Computed values

formula; space group; system; method; remark; result
monoclinic Mg₃Sn₂ZnO₆; Pm; F_O defect (next to 1 Mg and 3 Sn), substitution level 1/24; r²SCAN+D3(BJ); -; ΔE_sub 0.20 eV
tetragonal In₂AlAs₂Sb; I4̄m2; (100)-oriented surface, 6.5 Å slab; HISS+SOC; -; electron affinity 4.52 eV
Fe7Ir; I4/mmm; (100) surface, 4.0 Å film; GGA-PBEsol; -; "electronic density of states near the Fermi level (within about 0.2 eV) 1.163 states/eV per atom; spin polarisation near the Fermi level -26.18 %; largest local spin magnetic moment μ_spin 2.797 Bohr magnetons"
tetragonal Hf₂Cu₂Ga; P4/mbm; -; r²SCAN; -; E_f -0.31 eV/atom
tetragonal SrMg₂Zn₂; I4/mmm; (100)-oriented surface, 6.6 Å slab; HSE; doubtful: it includes the strain energy of another functional's geometry; surface energy σ 0.74 J/m2
CdAs2; I4122; Mo substituting for Cd, 1 in 16; r²SCAN; -; "net μ_spin per cell 3.99 Bohr magnetons; largest local spin magnetic moment μ_spin 2.836 Bohr magnetons"
RbLiRuF6; P312; (11-20) surface, 10.6 Å film; r²SCAN; -; largest local spin magnetic moment μ_spin 2.415 Bohr magnetons
Mg3MnO4; I4/mmm; (100) surface, 4.3 Å film; r²SCAN; not the ground state; electron affinity 1.93 eV
monoclinic TiAu₄; C2/m; Ni_Ti defect, substitution level 1/6; GGA-PBEsol; -; ΔE_sub 1.94 eV
rhombohedral Y₃In₄; R3̄; neutral V_In defect (8-fold site), 28-atom supercell; r²SCAN+SOC; -; electronic density of states near the Fermi level (within about 0.4 eV) 0.636 states/eV per atom
triclinic Fe₄CoNi₇; P1̄; neutral V_Ni defect (site 3 of 4), 24-atom supercell; r²SCAN; -; "average outward displacement of the defect's nearest neighbors -0.022 Å; largest displacement of a host atom 0.063 Å"
tetragonal Pd₂AgGa; P4/mmm; (110)-oriented surface, 6.2 Å slab; LDA; -; computed band-gap energy 0.00 eV
rhombohedral Fe₃Ga₂; R3̄m; (101̄1)-oriented surface, 8.3 Å slab; GGA-PBEsol; -; magnetic moment per atom 1.08 μB/atom
monoclinic MnFeCo₂Ni₆; P2₁/m; -; HSE; doubtful: it includes the strain energy of another functional's geometry; ΔH_mix relative to MnFe₃Ni₆ (P21/m) and MnCo₃Ni₆ (P21/m) -16.46 meV/atom
Fe3Pd3PtNi2; Cm; -; EAM (force field); -; "S-wave velocity of the polycrystalline material 1.999 km/s; Debye temperature from elastic constants 286.3 K"
tetragonal MnFe₂PtNi₁₂; I4/mmm; neutral Mn_Ni defect (next to 4 Fe and 8 Ni), 32-atom supercell; GGA-PBEsol; -; "electronic density of states near the Fermi level (within about 0.4 eV) 1.093 states/eV per atom; spin polarisation near the Fermi level -27.09 %; net μ_spin per cell 35.2 Bohr magnetons; largest local spin magnetic moment μ_spin 3.366 Bohr magnetons"
TiTa₂Ge₆; -; (001)-oriented slab, approximately 14 Å in thickness, {0001}-oriented with respect to the parent hexagonal axes; BEEF-vdW; -; electronic density of states near the Fermi level (within about 0.2 eV) 0.702 states/eV per atom
tetragonal SrWO₄; -; -; PET-OMat-S (machine-learned potential); -; "c44 26.39 GPa; polycrystalline Poisson's ratio ν (Hill average) 0.307; longitudinal sound velocity v_l (polycrystalline) 4.040 km/s; S-wave velocity of the polycrystalline material 2.130 km/s; Debye temperature from elastic constants 285.4 K"
rhombohedral Ti₆GaC; R3̄; (112̄0)-oriented surface, 11.6 Å slab; LDA; -; electronic density of states near the Fermi level (within about 0.2 eV) 1.249 states/eV per atom
triclinic Sr₂Ca₃IrPd; P1̄; -; LDA; doubtful: it includes the strain energy of another functional's geometry; ΔH_mix relative to Sr₂Ca₃Ir₂ (C2/m) and Sr₂Ca₃Pd₂ (C2/m) -11.96 meV/atom
monoclinic AsP₅; Cm; atomically thin sheet, 1-layer slab; LDA; -; m_e* 0.17 m₀
Hf3Ti2VN6; P3m1; neutral N vacancy (site 4 of 6), 48-atom cell, from the pure elements; r²SCAN+rVV10; doubtful: it includes the strain energy of another functional's geometry; E_form 2.65 eV
Pb2Sn2TeS3; P4/mmm; -; SevenNet-0 (machine-learned potential); -; "c44 10.90 GPa; maximum zone-centre vibrational frequency of the computational cell 109.8 1/cm; polycrystalline Poisson's ratio ν (Hill average) 0.320; longitudinal sound velocity v_l (polycrystalline) 3.344 km/s; S-wave velocity of the polycrystalline material 1.720 km/s; Debye temperature from elastic constants 188.4 K"
monoclinic Zr₂B; C2/m; -; r²SCAN; -; E_f -0.48 eV/atom